Calculated properties

RhPd6Ag (P4/mmm, tetragonal) by r2SCAN+SOC => magnetic anisotropy energy density 1.39 MJ/m³, magneto-crystalline anisotropy energy E_MCA 1.0 meV per magnetic atom, magnetic anisotropy field H_K 9.8 T, dimensionless magnetic hardness (κ) 3.72, theoretical maximum energy product 25 kJ/m³
Fe2CoAl (P4mm, tetragonal) by r2SCAN+SOC => magnetic anisotropy energy density -1.00 MJ/m³, magneto-crystalline anisotropy energy E_MCA -0.098 meV per magnetic atom
Ti6NiCu (I4/mmm, tetragonal) by r2SCAN+SOC => magnetic anisotropy energy density 0.0065 MJ/m³, magneto-crystalline anisotropy energy E_MCA 0.0050 meV per magnetic atom
ordered Sr0.375Ca0.625MnO3 (P4/mmm, tetragonal) by r2SCAN+SOC => magnetic anisotropy energy density -0.013 MJ/m³, magneto-crystalline anisotropy energy E_MCA -0.0044 meV per magnetic atom
TiFeGa5 (P4/mmm, tetragonal) by r2SCAN+SOC => magnetic anisotropy energy density -0.44 MJ/m³, magneto-crystalline anisotropy energy E_MCA -0.29 meV per magnetic atom
brucite-type Mn(OH)2 by r2SCAN+SOC => magnetic anisotropy energy density 0.075 MJ/m³, magneto-crystalline anisotropy energy E_MCA 0.020 meV per magnetic atom
ZrCrAl6 (P4/mmm, tetragonal) by r2SCAN+SOC => magnetic anisotropy energy density -0.025 MJ/m³, magneto-crystalline anisotropy energy E_MCA -0.020 meV per magnetic atom
MoPd6Al (P4/mmm, tetragonal) by r2SCAN+SOC => magnetic anisotropy energy density 0.11 MJ/m³, magneto-crystalline anisotropy energy E_MCA 0.079 meV per magnetic atom
CoPd4Ag (P4/mmm, tetragonal) by r2SCAN+SOC => magnetic anisotropy energy density 1.42 MJ/m³, magneto-crystalline anisotropy energy E_MCA 0.78 meV per magnetic atom
TiFe2P2 (P-3m1, trigonal) by r2SCAN+SOC => magnetic anisotropy energy density 0.35 MJ/m³, magneto-crystalline anisotropy energy E_MCA 0.074 meV per magnetic atom
Cr2Ru3Ir3 (Pm, monoclinic) by r2SCAN+SOC => magnetic anisotropy energy density 0.53 MJ/m³, magneto-crystalline anisotropy energy E_MCA 0.18 meV per magnetic atom
TiFe6Ga6 (Immm, orthorhombic) by r2SCAN+SOC => magnetic anisotropy energy density 0.074 MJ/m³, magneto-crystalline anisotropy energy E_MCA 0.014 meV per magnetic atom, magnetic anisotropy field H_K 0.21 T, dimensionless magnetic hardness (κ) 0.34, theoretical maximum energy product 114 kJ/m³
NbNiZn2 (I4/mmm, tetragonal) by r2SCAN+SOC => magnetic anisotropy energy density 0.19 MJ/m³, magneto-crystalline anisotropy energy E_MCA 0.065 meV per magnetic atom
Ti3Fe2Ru (P4/mmm, tetragonal) by r2SCAN+SOC => magnetic anisotropy energy density -0.13 MJ/m³, magneto-crystalline anisotropy energy E_MCA -0.022 meV per magnetic atom
Fe5NiPt2 (Pbam, orthorhombic) by r2SCAN+SOC => magnetic anisotropy energy density 0.31 MJ/m³, magneto-crystalline anisotropy energy E_MCA 0.034 meV per magnetic atom, magnetic anisotropy field H_K 0.42 T, dimensionless magnetic hardness (κ) 0.34, theoretical maximum energy product 483 kJ/m³
Sc2Co3Al (R-3m, rhombohedral) by r2SCAN+SOC => magnetic anisotropy energy density 0.12 MJ/m³, magneto-crystalline anisotropy energy E_MCA 0.022 meV per magnetic atom
MnV(PO4)2(OH)2 (P-1, triclinic) by r2SCAN+SOC => magnetic anisotropy energy density 0.083 MJ/m³, magneto-crystalline anisotropy energy E_MCA 0.043 meV per magnetic atom
Mg2FeRh3 (P4/mmm, tetragonal) by r2SCAN+SOC => magnetic anisotropy energy density -0.65 MJ/m³, magneto-crystalline anisotropy energy E_MCA -0.35 meV per magnetic atom
Sc5Co2Pt (I4/mcm, tetragonal) by r2SCAN+SOC => magnetic anisotropy energy density -2.49 MJ/m³, magneto-crystalline anisotropy energy E_MCA -1.2 meV per magnetic atom
La2Mg2Ni15 (R-3m, rhombohedral) by r2SCAN+SOC => magnetic anisotropy energy density 0.27 MJ/m³, magneto-crystalline anisotropy energy E_MCA 0.028 meV per magnetic atom, magnetic anisotropy field H_K 2.7 T, dimensionless magnetic hardness (κ) 2.34, theoretical maximum energy product 12 kJ/m³
Fe2NiSi (I4/mmm) by r2SCAN+SOC => magnetic anisotropy energy density 0.25 MJ/m³, magneto-crystalline anisotropy energy E_MCA 0.035 meV per magnetic atom, magnetic anisotropy field H_K 0.48 T, dimensionless magnetic hardness (κ) 0.42, theoretical maximum energy product 327 kJ/m³
Cr2MnFeAl2 (P4mm, tetragonal) by r2SCAN+SOC => magnetic anisotropy energy density 0.29 MJ/m³, magneto-crystalline anisotropy energy E_MCA 0.038 meV per magnetic atom
BaCo2AsP (I4mm, tetragonal) by r2SCAN+SOC => magnetic anisotropy energy density -0.25 MJ/m³, magneto-crystalline anisotropy energy E_MCA -0.073 meV per magnetic atom
BaAg2CrSe4 (I222, orthorhombic) by r2SCAN+SOC => magnetic anisotropy energy density 0.13 MJ/m³, magneto-crystalline anisotropy energy E_MCA 0.17 meV per magnetic atom
FeCo3 (Pnma, orthorhombic) by r2SCAN+SOC => magnetic anisotropy energy density 0.28 MJ/m³, magneto-crystalline anisotropy energy E_MCA 0.019 meV per magnetic atom, magnetic anisotropy field H_K 0.33 T, dimensionless magnetic hardness (κ) 0.28, theoretical maximum energy product 472 kJ/m³
FePd5Zn4 (P4/mmm) by r2SCAN+SOC => magnetic anisotropy energy density -0.41 MJ/m³, magneto-crystalline anisotropy energy E_MCA -0.36 meV per magnetic atom
Fe4Ni15Rh (P4/mmm) by r2SCAN+SOC => magnetic anisotropy energy density -1.17 MJ/m³, magneto-crystalline anisotropy energy E_MCA -0.084 meV per magnetic atom
Y2Co2Ru (C2/c, monoclinic) by r2SCAN+SOC => magnetic anisotropy energy density 0.026 MJ/m³, magneto-crystalline anisotropy energy E_MCA 0.0074 meV per magnetic atom
BiFeF6 (R-3) by r2SCAN+SOC => magnetic anisotropy energy density 0.070 MJ/m³, magneto-crystalline anisotropy energy E_MCA 0.053 meV per magnetic atom
TaFe3 (R3m, rhombohedral) by r2SCAN+SOC => magnetic anisotropy energy density -0.73 MJ/m³, magneto-crystalline anisotropy energy E_MCA -0.080 meV per magnetic atom
Fe2Al (C2/m, monoclinic) by r2SCAN+SOC => magnetic anisotropy energy density 0.53 MJ/m³, magneto-crystalline anisotropy energy E_MCA 0.063 meV per magnetic atom, magnetic anisotropy field H_K 0.86 T, dimensionless magnetic hardness (κ) 0.52, theoretical maximum energy product 490 kJ/m³
HfTa3Fe8 (R3m, rhombohedral) by r2SCAN+SOC => magnetic anisotropy energy density -2.25 MJ/m³, magneto-crystalline anisotropy energy E_MCA -0.29 meV per magnetic atom